r2SCAN molecular dynamics run on clean (111)-oriented platinum surface, one impact of a neutral 4 eV Xe atom, incident at 45° from the normal, on a line that passes 1.59 Å from Pt at the top and 1.69 Å from Pt at the top, slab at 0 K, depths below the host's highest atom, negative above it (remark: one trajectory, not a mean) finished: distance from the projectile to the nearest atom at 143.3 fs = 2.36 angstrom, distance from the projectile to the nearest atom at 173.3 fs = 2.59 angstrom, distance from the projectile to the nearest atom at 245.3 fs = 3.15 angstrom, distance from the projectile to the nearest atom at 281.3 fs = 3.41 angstrom, distance from the projectile to the nearest atom at 317.3 fs = 3.76 angstrom, distance from the projectile to the nearest atom at 389.3 fs = 4.51 angstrom